Within r²SCAN+rVV10, barium diselenide (C2/c) is found to have a computed bandgap energy of 1.03 eV. P₈O₁₇ (Pm) was studied in DFT-r2SCAN, where its total magnetic moment per atom equals 0.00 μB/atom. Within DFT-HSE06, sodium peroxide (P6₃/mmc) is found to have a computed minimum direct band gap of 3.95 eV. Within r²SCAN, for the best-conducting or the mean polarisation, BaRe₂P₂ (I4/mmm) is found to have a lowest plasmon energy for the most conductive or the average polarisation of 8.07 eV. Th₂PON (Amm2) was studied in DFT-r2SCAN, where its minimum directional electron effective mass equals 0.25 m₀, its electron effective mass in the heaviest direction equals 1.95 m₀, its electron effective mass for density of states calculations equals 0.70 m₀, its splitting between the lowest and next conduction bands at the conduction band minimum equals 0.84 eV, its minimum energy separation to the next conduction band for states near the CBM equals 0.59 eV and its lowest hole effective mass in any crystal direction equals 0.24 m₀. Within r²SCAN+rVV10, Sb₂Te (P3̄m1) is found to have an atomic volume of 30.0 Å³/atom. ThCu2P2 (P-3m1) was studied in DFT-r2SCAN, where its electronic part of the relative permittivity (ε_el) equals 20.85, its lowest optical phonon frequency at Γ equals 85 cm⁻¹ and its highest phonon frequency at Γ with the non-analytical term correction equals 336 cm⁻¹. Nb₂NS₂ (P3̄m1) was studied in r²SCAN+rVV10, for the best-conducting or the mean polarisation, where its lowest plasmon energy for the most conductive or the average polarisation equals 8.04 eV. copper(II) selenide (Pmmn) was studied in r²SCAN+rVV10, where its ω_p,mid/ω_p,max (principal values) equals 0.51. Within r²SCAN+rVV10, Hg₃(SeO₄)(TeO₃)₂ (P2₁) is found to have a theoretical density of 7.60 g/cm^3, a ΔE vs. competing phases of 40 meV/atom and an energy of cohesion of 3.21 eV/atom. LiMgAu₂ (Fm3̄m) was studied in DFT-r2SCAN, where its atomic volume equals 16.3 Å³/atom. Lu3In3GeF22 (R-3) was studied in r²SCAN, of the electrons alone, at long wavelengths, where its index of refraction (n) equals 1.445 and its birefringence equals 0.001. Within DFT-r2SCAN, LiTaB₄ (P6/mmm) is found to have a formation energy from the elements of -0.53 eV/atom. Within r²SCAN+rVV10, Pr₂Rh₂Cd (P4/mbm) (remark: 4f moments left out) is found to have a total magnetic moment per atom of 0.00 μB/atom. Within r²SCAN+rVV10, NbSe₂S₂ (P1̄) is found to have an electron effective mass for density of states calculations of 0.81 m₀, a minimum directional electron effective mass of 0.28 m₀, an electron effective mass in the heaviest direction of 2.07 m₀, a splitting between the lowest and next conduction bands at the conduction band minimum of 0.73 eV, a m*_DOS,h of 1.64 m₀ and a lowest hole effective mass in any crystal direction of 0.45 m₀. Within r²SCAN+rVV10, NaAsTe₂ (R3̄m) is found to have an atomic volume of 28.1 Å³/atom. Within r²SCAN+rVV10, Si₂(CN₂)N₂ (Aea2) is found to have a total magnetic moment per atom of 0.00 μB/atom. Pt₃Pb₂Se₂ (Pmmn) was studied in r²SCAN+rVV10, where its planar-surface α_s equals 50 %, its Q_LSP (−ε′/ε″) at 1064 nm equals 0.00, its spectral reflectance at 1064 nm equals 49 %, its visible light transmittance of a film 10 nm thick equals 22 %, its reflectance contrast between polarisations at 1064 nm equals 1 points and its ω_p,mid/ω_p,max (principal values) equals 0.94. Li₃PdHF₂ (R3m) was studied in DFT-r2SCAN, where its ρ_ph(300 K) along the most conductive axis equals 26.35 micro-ohm cm, its ratio of the largest to the smallest principal resistivity equals 486.97, its r2SCAN electron-phonon resistivity at 77 K in the Ziman approximation equals 5.37 micro-ohm cm, its temperature coefficient of the phonon-limited resistivity at 300 K in r2SCAN equals 0.45 % per K, its Drude momentum relaxation time at T = 300 K calculated with r²SCAN equals 8.6 fs and its ħω_p (r²SCAN) equals 3.80 eV. Within DFT-HSE06, YHPo (P6̄m2) is found to have a computed bandgap energy of 2.00 eV. Within r²SCAN+rVV10, GeSbAsO₆ (P312) is found to have a total magnetic moment per atom of 0.00 μB/atom. NiHfSe₂ (P3m1) was studied in DFT-r2SCAN, where its atomic volume equals 22.5 Å³/atom. Within r²SCAN+rVV10, PbGeSe₂ (R3̄m) is found to have a total magnetic moment per atom of 0.00 μB/atom. Within r²SCAN, of the electrons alone, at long wavelengths, PaO₂(IO₃) (Pna2₁) is found to have an index of refraction (n) of 1.987 and a birefringence of 0.069. Within the Bethe-Salpeter equation (on r²SCAN's bands), LiNbCl6 (R-3) is found to have an E_b^BSE (lowest singlet exciton) of 1.436 eV, an offset of the lowest optically bright exciton above S_1 of 439 meV, a total oscillator strength f_tot of the first bright exciton of 0.29 per nm³, a lowest bright exciton oscillator strength for optimally polarised light of 0.9 per nm³ and an exciton singlet–triplet splitting of 268.3 meV. Within r²SCAN+rVV10, NaSn2F5 (Ccce) is found to have a formation energy from the elements of -2.59 eV/atom. Within r²SCAN+U, cuprous chromite (P6₃/mmc) is found to have a minimum energy spacing between the highest and second-highest valence bands near the band edge of 0.00 eV, a lowest hole effective mass in any crystal direction of 2.69 m₀, an effective hole mass m_h* along the direction of largest mass of 15.16 m₀, a splitting between the top two valence bands at the VBM of 0.00 eV, an energy separation between the CBM and the opposite-spin conduction band edge of 0.00 eV and an absolute VBM offset between spin channels of 0.00 eV. Within r²SCAN, of the electrons alone, at long wavelengths, double perovskite Ba₂ZnUO₆ is found to have an index of refraction (n) of 2.124 and a birefringence of 0.000. YCoAl5 (P4/mmm) was studied in DFT-r2SCAN, where its theoretical density equals 3.93 g/cm^3, its ΔE vs. competing phases equals 12 meV/atom, its energy of cohesion equals 4.28 eV/atom and its DOS at the Fermi level equals 0.26 per eV per atom. lanthanum sulfide iodide (P2₁/c) was studied in DFT-r2SCAN, where its formation energy from the elements equals -2.21 eV/atom. LaAuGa (I41md) was studied in linear response in PBEsol, where its electron-phonon coupling strength equals 1.72. Within phonons at Γ and the response to a field (r²SCAN+D4), SiHI (P2₁/m) (temperature: 300, carriers: holes, doping: 19) is found to have an effective polar optical phonon energy ħω_po of 7 meV.